Calculated properties

Compound; Space group; System; Functional; Remark; Result
one boron atom introduced into the amorphous TiN structure; -; in one cell, at the most stable site, with nearby atoms N 1.48, Ti 2.23, Ti 2.43, Ti 2.44, Ti 2.48, Ti 2.58, Ti 2.63, Ti 2.67, Ti 2.83 Å away, without zero-point energy; RPBE on rescaled r2SCAN geometries; "not checked against measurements; a learned potential made the glass"; per-atom solution energy at the ground-state site, relative to α-rhombohedral boron -0.22 eV
m-zirconia; -; N–N complex (NO–NO), charge +3, spin 1/2, on the O site with 3 Zr at a mean 2.09 Å and the O site with 3 Zr at a mean 2.09 Å, about C1 symmetry, nucleus: O with 4 Zr at 2.10 to 2.39 Å, 2.72 Å from the atom with the most spin; HSE; -; "principal component of A(¹⁷O) with the smallest absolute value -2.11 MHz; ¹⁷O HFC principal value Aii (second largest in magnitude) -2.12 MHz; ¹⁷O HFC principal value Aii (greatest in magnitude) -6.40 MHz; core-polarisation term of the isotropic ¹⁷O HFCC 0.92 MHz"
a-InGaZnO4 (cooling rate 270 K/ps); -; "O atom (bonded to 2 Ga; to 2 Ga and 1 Zn without the defect; 2.06 Å from the defect) at interstitial H (charge -1; as a hydroxyl; nearest metals Zn at 2.3 Å, Zn at 2.4 Å, In at 3.0 Å, Ga at 3.0 Å and In at 3.0 Å)"; LAK on r2SCAN geometries; "such values missed their lab check; a learned potential made the glass; metals trap two of the electrons, and in HSE06 such forms are almost never as stable as charge +1"; C_Q(¹⁷O) -5.15 MHz
germanium (Ge); -; C–N complex (CGe–NGe), net spin 0 μB at charge -1 and 1 μB at charge -2, in a metastable form at charge -1; HISS; "it has rearranged away from the named sites; one charge is never the lowest (negative U); such values missed their lab check"; "vertical emission energy for radiative capture of an electron by the defect in charge state -1 0.37 eV; vertical excitation energy from the defect level to the CBM, initial charge state -2 0.61 eV; vertical emission energy for recombination of a valence band hole with the defect in charge state -2 0.45 eV; vertical photoionisation energy for hole release from charge state -1 0.69 eV"
amorphous InGaZn4O7 capped with amorphous Al2O3; -; "In atom (bonded to 5 O at 2.06 to 2.19 Å; 2.3 Å from the defect's centre; 2.1 Å into the amorphous InGaZn4O7 from the interface) at an O vacancy (charge 0; 1.4 Å into the amorphous InGaZn4O7 from the interface) in a stack"; HSE; one small model of the interface; ground-state intrinsic atomic orbital charge q_IAO of In 1.03 e
4H-silicon carbide; -; B–O complex (B_{Si}–O_{i}), 4H polytype, charge 0, C1 but nearly Cs symmetry, local vibrational mode: the 2nd highest of 3; PBEsol at r2SCAN's lattice; -; mode frequency (harmonic) 1035 cm-1
2-atom In cluster on the Pt(111) surface; -; lowest form found, unreacted with the surface; RPBE; the same calculation in r2SCAN+rVV10 missed its lab check; "Eb/n relative to isolated adatoms (positive = attractive) -0.07 eV; dissociation energy for loss of one atom as an isolated adatom -0.13 eV; average energy per atom needed to remove all atoms of the cluster from the surface to vacuum as free atoms 3.19 eV"
Ir(acac)(CO)2 + H2S → IrH(acac)(SH)(CO)2 (gas-phase oxidative addition); -; acac: acetylacetonate; ωB97M-V//ωB97X-D3(BJ); this method missed its lab check on activation energies; activation enthalpy at 298 K relative to the separated reactants on the singlet surface 82.9 kJ/mol
excess Li atom in non-crystalline Ni60Nb40; -; relaxed from the largest voids, mean over sites; PBEsol on r2SCAN geometries; "the same calculation in r2SCAN missed its lab check; a learned potential made the glass; some hops don't start from their lowest state; single hops understate the barrier to diffusion"; single-hop diffusion barrier, easiest hop 1.00 eV
Al–Sb bond cleavage in AlCl2(H2O)-SbH2 (a cluster model of AlSb) by H3PO4 in aqueous solution; -; 3 further explicit waters, etchant at 1 mol/L, a path on which the metal first binds the new group; PBE0-D3(BJ)/SMD//B3LYP-D4; "this method missed its lab check; includes the metal's uptake of water; the metal may hold too few waters"; "relative Gibbs energy of the pre-reactive complex (25 °C, separated reactants as zero) -5.4 kJ/mol; relative Gibbs energy of TS1 (Al-O bond forming and H transfer, 25 °C, separated reactants taken as zero) 19.5 kJ/mol; ΔG(INT) relative to isolated reactants (bond unbroken, new metal-bound group other than H₂O, T = 25 °C) -38.1 kJ/mol; free energy of the second transition state (Al–Sb bond breaking and 2 hydrogen transfers) with respect to the isolated reactants at 25 °C 8.0 kJ/mol; G_rel of the product complex (25 °C, reference: infinitely separated reactants) -92.8 kJ/mol"
reaction Al(CH3)3* → Al(CH3)2* + CH3* on Al/Ir-terminated IrAl(110) precovered with 9.8 F per nm²; -; 1.02 nm² cell; r2SCAN+rVV10//rev-vdW-DF2; "this method puts whole depositions too far uphill; the surface itself rearranges; the layer rearranges into a higher form than its reference, and a lower one may exist; an adsorbed state may be short-lived; it may split as it lands; the layer has a lower arrangement that the search missed; the search may have missed a lower arrangement of the layer; may include a further rebuilding of the surface"; reaction energy for separately adsorbed reactants and products -0.34 eV
W; Im-3m; Ar migration by the interstitial mechanism; r2SCAN + harmonic transition-state theory; "not checked against measurements; the small cell strains the interstitial, raising its energy; the small cell strains the saddle, raising its energy; most of the impurity would be trapped at vacancies, so a measured diffusivity would be lower"; "log₁₀ D (D in m²/s) at 100 °C -11.2; log₁₀ D (D in m²/s) at 400 °C -9.4; log₁₀ D (D in m²/s) at 800 °C -8.5; diffusion activation energy Q (from the slope of the Arrhenius plot at 400 °C) 0.30 eV; log10 D0 (D0 in m²/s, T = 400 °C) -7.1"